DFT results

Q: What does r2SCAN give for H trapped at a vacancy of N in titanium nitride (space group Fm3̄m) (H adjacent to 6 Ti)?
A: The minimum H-Ti distance is 2.18 Å and the H–vacancy distance (vacancy on the nearest ideal N site) is 0.00 Å.